Relaxed structures from a DFT study of the reaction TaI5* → TaI4* + I* on Al-terminated Al3Ta(110) precovered with 3.6 CH3CH(CH2)CH3 per nm²

They can include metastable forms and reference structures, such as a clean host or a free molecule. Learned potentials proposed many of the starting structures, and made any amorphous part.

A slab (Al66C20H45Ta18), relaxed in rev-vdW-DF2 with the first 48 atoms held:
149
Lattice="10.8783 0 0 -2.7196 12.8247 0 0 0 30" pbc="T T F"
Al 1.36 2.138 6
Al 4.079 2.138 6
Al 6.799 2.138 6
Al 9.518 2.138 6
Al -1.36 6.412 6
Al 1.36 6.412 6
Al 4.079 6.412 6
Al 6.799 6.412 6
Al -1.36 10.687 6
Al 1.36 10.687 6
Al 4.079 10.687 6
Al 6.799 10.687 6
Al 0 0 7.36
Ta 2.72 0 7.36
Al 5.439 0 7.36
Ta 8.159 0 7.36
Ta 0 4.275 7.36
Al 2.72 4.275 7.36
Ta 5.439 4.275 7.36
Al 8.159 4.275 7.36
Al 0 8.55 7.36
Ta 2.72 8.55 7.36
Al 5.439 8.55 7.36
Ta 8.159 8.55 7.36
Al 1.36 2.138 8.72
Al 4.079 2.138 8.72
Al 6.799 2.138 8.72
Al 9.518 2.138 8.72
Al -1.36 6.412 8.72
Al 1.36 6.412 8.72
Al 4.079 6.412 8.72
Al 6.799 6.412 8.72
Al -1.36 10.687 8.72
Al 1.36 10.687 8.72
Al 4.079 10.687 8.72
Al 6.799 10.687 8.72
Ta 0 0 10.079
Al 2.72 0 10.079
Ta 5.439 0 10.079
Al 8.159 0 10.079
Al 0 4.275 10.079
Ta 2.72 4.275 10.079
Al 5.439 4.275 10.079
Ta 8.159 4.275 10.079
Ta 0 8.55 10.079
Al 2.72 8.55 10.079
Ta 5.439 8.55 10.079
Al 8.159 8.55 10.079
Al 4.079 2.137 11.387
Al 6.801 2.138 11.41
Al 9.521 2.141 11.389
Al 4.067 6.412 11.368
Al 9.507 6.417 11.371
Al 1.373 10.684 11.361
Al 6.813 10.689 11.368
Al 1.361 2.137 11.492
Al 1.345 6.405 11.504
Al 6.784 6.423 11.495
Al -1.344 10.693 11.494
Al 4.095 10.679 11.492
Ta 2.779 0.002 12.734
Ta -0.055 4.269 12.742
Ta 8.195 0.001 12.758
Ta 5.405 4.271 12.764
Ta 2.722 8.539 12.757
Ta 8.16 8.563 12.752
Al 0.059 0.026 12.999
Al 2.659 4.247 13.01
Al 8.113 4.312 12.989
Al 0.002 8.54 13.034
Al 5.44 8.545 13.043
Al 2.768 12.787 12.965
Al 4.101 2.103 13.992
Al 6.805 2.134 14.049
Al 9.503 2.168 13.992
Al 4.053 6.413 13.967
Al 9.509 6.415 13.964
Al 1.369 10.678 13.951
Al 6.812 10.681 13.965
Al -1.34 10.733 14.33
Al 4.085 10.738 14.341
Al 1.343 2.134 14.401
Al 1.35 6.376 14.38
Al 6.799 6.382 14.354
H 8.607 4.304 16.104
H -0.108 8.684 16.196
C 3.687 11.014 16.315
C -1.526 11.085 16.311
H 9.821 1.38 16.397
C 1.667 2.044 16.399
H 1.342 4.916 16.409
C 1.204 6.014 16.372
C 6.773 6.422 16.374
H 3.961 6.533 16.37
H 2.585 11.066 16.429
H -2.444 11.692 16.422
H 6.264 9.893 16.455
H 2.052 1.023 16.582
H 2.541 2.711 16.561
H 0.137 6.173 16.612
H 6.385 7.426 16.628
H -0.69 11.764 16.57
H 4.063 12.024 16.574
H 6.007 5.699 16.703
H 8.896 6.718 16.709
H 4.009 8.966 16.923
H 8.501 9.241 17.034
C 8.416 4.659 17.131
H 0.231 3.411 17.235
C 8.058 6.145 17.165
C -0.246 9.121 17.2
C 3.523 6.223 17.34
H 2.049 7.768 17.312
C -1.541 9.918 17.295
C 4.245 9.98 17.302
C 10.269 1.451 17.407
C 0.595 2.39 17.444
H 3.609 5.124 17.403
C 2.074 6.672 17.449
H 0.619 9.777 17.401
C 5.762 10.104 17.418
H 7.585 4.061 17.544
H 10.56 0.429 17.699
H 9.316 4.451 17.729
H 6.042 11.127 17.723
H -0.223 8.303 17.932
H 9.475 1.789 18.092
H 4.16 6.667 18.122
H 6.173 9.401 18.158
C 7.927 6.609 18.621
H 2.514 10.005 18.644
H 7.7 7.684 18.682
C 3.607 10.118 18.691
C -1.74 10.409 18.736
H 8.204 10.981 18.845
C 1.197 2.383 18.856
H 2.066 3.056 18.924
C 1.553 6.357 18.859
H 0.497 6.643 18.976
H -0.906 11.071 19.026
H 1.541 1.368 19.117
H 1.627 5.278 19.063
H 7.109 6.063 19.12
H 3.825 11.113 19.116
H 8.853 6.421 19.19
H 3.998 9.359 19.389
H -1.767 9.571 19.45
H 0.461 2.697 19.614
H 2.136 6.889 19.629
